DFT results

Task: estimate the DFT (PBE) result for the (101̄0) surface of Hf₂CO (space group R3̄m, #166) (3.7 Å film).
Answer: D(E) averaged from about 0.2 eV below to about 0.2 eV above E_F 0.627 states/eV per atom

Q: What does DFT (PBEsol) give for the (110) surface of Ni₂Cu₃ (space group I4/mmm, #139) (5.3 Å film)?
A: The D(E) averaged from about 0.2 eV below to about 0.2 eV above E_F is 1.117 states/eV per atom, the spin polarisation in the vicinity of the Fermi level is -57.57 % and the maximum spin magnetic moment on a single atom is 0.385 μB.

Task: estimate the DFT (PBE) result for the (100) surface of GeSi₃ (space group C2, #5) (13.5 Å film, hydrogen-capped) (remark: doubtful).
Answer: D(E) averaged from about 0.2 eV below to about 0.2 eV above E_F 0.033 states/eV per atom

Q: What does DFT (PBEsol) give for the (001) surface of YGe₃ (space group Cmcm, #63) (7.8 Å film)?
A: The D(E) averaged from about 0.2 eV below to about 0.2 eV above E_F is 0.447 states/eV per atom.

Q: What does DFT (PBE) give for the (100) surface of Sr₂LaTaAs₄ (space group C2/m, #12) (7.1 Å film)?
A: The D(E) averaged from about 0.2 eV below to about 0.2 eV above E_F is 0.560 states/eV per atom.

Task: estimate the PBE+D3(BJ) result for SnPtS₂Se₂ (space group C2/m, #12).
Answer: D(E) averaged from about 0.2 eV below to about 0.2 eV above E_F 0.061 states/eV per atom

Q: What does DFT (PBE) give for the (100) surface of Ni₂MnGa (space group I4/mmm, #139) (7.6 Å film)?
A: The D(E) averaged from about 0.2 eV below to about 0.2 eV above E_F is 0.703 states/eV per atom, the spin polarisation in the vicinity of the Fermi level is -15.26 % and the maximum spin magnetic moment on a single atom is 3.776 μB.

Q: What does PBE+D3(BJ) give for a 2D form of NiPS₃ (space group C2/m, #12) (1 layer) (remark: not the ground state; doubtful)?
A: The D(E) averaged from about 0.2 eV below to about 0.2 eV above E_F is 0.224 states/eV per atom and the spin polarisation in the vicinity of the Fermi level is -9.35 %.

Task: estimate the DFT (PBE) result for the (110) surface of CsCl-type ZrRu (4.6 Å film).
Answer: D(E) averaged from about 0.2 eV below to about 0.2 eV above E_F 0.684 states/eV per atom

Task: estimate the DFT (LDA) result for a (001) surface slab of NiCu (about 8 Å thick ({311} on the underlying cubic axes), with Ag for the outermost Cu).
Answer: D(E) averaged from about 0.2 eV below to about 0.2 eV above E_F 1.073 states/eV per atom, spin polarisation in the vicinity of the Fermi level -39.93 % and maximum spin magnetic moment on a single atom 0.281 μB

Q: What does DFT (r2SCAN) give for CoPtSi₂ (space group Pmn2₁, #31)?
A: The D(E) averaged from about 0.2 eV below to about 0.2 eV above E_F is 0.166 states/eV per atom.

Task: estimate the RPBE result for HfTiN (space group Cmmm).
Answer: D(E) averaged from about 0.2 eV below to about 0.2 eV above E_F 0.449 states/eV per atom